Calculated properties

When Al(OH)Cl2 + H2O → Al(OH)2Cl + HCl (gas-phase protonolysis) is calculated with CCSD(T)//ωB97X-D3(BJ), the ΔH_rxn at 298 K is 16.3 kJ mol⁻¹.